Fe3Al (space group Fm-3m)
functional: r2SCAN
density of states within about 0.2 eV of the Fermi level: 0.917 states/eV per atom
mean Fermi velocity: 3.113 10⁵ m/s
spin polarisation near the Fermi level: -61.51 %
largest spin moment on one atom: 2.508 μB
lab value: ordered moment 1.46 μB (for Fe, Fe II site, average)

FeMn (space group #123), +0.8% uniaxial strain along [001]
functional: WC
remark: doubtful
density of states within about 0.2 eV of the Fermi level: 1.456 states/eV per atom
mean Fermi velocity: 3.306 10⁵ m/s